Calculated properties

Compound & Space group & Functional & Result \\
\hline
Ga1 Ni1 O5 V1 & C2/c & r2SCAN+U & largest altermagnetic band splitting 0.24 eV; avg. altermagnetic splitting ΔE$_{avg}$ 0.052 eV; E(lowest non-altermagnetic order) − E(lowest altermagnetic order) -0.1 meV per magnetic atom \\
LiNbO3-type FeScO3 & R3c & r2SCAN meta-GGA & largest altermagnetic band splitting 0.11 eV; E(lowest non-altermagnetic order) − E(lowest altermagnetic order) 73.4 meV per magnetic atom \\
Mn2Cr3O10 & P42/mnm & r2SCAN+U & largest altermagnetic band splitting 0.27 eV; avg. altermagnetic splitting ΔE$_{avg}$ 0.056 eV; E(lowest non-altermagnetic order) − E(lowest altermagnetic order) 1.6 meV per magnetic atom \\
FeCl3 & R-3c & r2SCAN+U & largest altermagnetic band splitting 0.24 eV; E(lowest non-altermagnetic order) − E(lowest altermagnetic order) 36.2 meV per magnetic atom \\
NiSeO$_3$ (nickel(II) selenite) & Pnma & r2SCAN+U & largest altermagnetic band splitting 0.13 eV; avg. altermagnetic splitting ΔE$_{avg}$ 0.022 eV; E(lowest non-altermagnetic order) − E(lowest altermagnetic order) 3.0 meV per magnetic atom \\
F2 Fe1 I2 Na1 & I4$_1$22 & r2SCAN+U & largest altermagnetic band splitting 0.63 eV; avg. altermagnetic splitting ΔE$_{avg}$ 0.062 eV; E(lowest non-altermagnetic order) − E(lowest altermagnetic order) 2.5 meV per magnetic atom \\
Fe1 Mn1 O3 & Cc & r2SCAN+U & largest altermagnetic band splitting 0.23 eV; avg. altermagnetic splitting ΔE$_{avg}$ 0.063 eV; E(lowest non-altermagnetic order) − E(lowest altermagnetic order) 7.1 meV per magnetic atom \\
Ag1 Cl3 Ni1 & R3c & r2SCAN+U & largest altermagnetic band splitting 0.06 eV; E(lowest non-altermagnetic order) − E(lowest altermagnetic order) 20.7 meV per magnetic atom \\
Cu1 Mn1 Te4 W1 & P$\bar{4}$2c & r2SCAN meta-GGA & largest altermagnetic band splitting 0.33 eV; avg. altermagnetic splitting ΔE$_{avg}$ 0.104 eV; E(lowest non-altermagnetic order) − E(lowest altermagnetic order) 4.5 meV per magnetic atom \\
Br2 Cl4 Cr1 Mn2 & Pnnm & r2SCAN+U+rVV10 & largest altermagnetic band splitting 0.36 eV; avg. altermagnetic splitting ΔE$_{avg}$ 0.139 eV; E(lowest non-altermagnetic order) − E(lowest altermagnetic order) 5.8 meV per magnetic atom \\
Ca2 O6 Ru1 Sc1 & P2$_1$/c & r2SCAN meta-GGA & largest altermagnetic band splitting 0.09 eV; avg. altermagnetic splitting ΔE$_{avg}$ 0.021 eV; E(lowest non-altermagnetic order) − E(lowest altermagnetic order) 1.0 meV per magnetic atom \\
Cr1 Ni2 O5 & I4$_1$/amd & r2SCAN+U+rVV10 & largest altermagnetic band splitting 0.32 eV; avg. altermagnetic splitting ΔE$_{avg}$ 0.070 eV; E(lowest non-altermagnetic order) − E(lowest altermagnetic order) 23.9 meV per magnetic atom \\